Computed values

Compound; Space group; Method; Optical permittivity ε_opt; Refr. index; Refractive index anisotropy (Δn); Reflectivity below the band gap; αe [Å³ per formula unit]
Ba2Sr2Bi2Se; I4/mmm; HSE; 9.16; 3.03; 0.136; 0.253; 51.0